Simulation summary

crystal, symmetry, functional, electron DOS mass m_de [mₑ], conduction band effective density of states N_c at 300 K [cm⁻³], energy offset of the second conduction band from the first [eV], hole eff. mass [mₑ], hole DOS effective mass [mₑ], valence band effective density of states N_v at 300 K [cm⁻³]
C₁₀H₁₀Cl₄N₄Zn, C2/c, r²SCAN+rVV10, 4.1, 2.1e+20, 0.15, 23, 15, 1.4e+21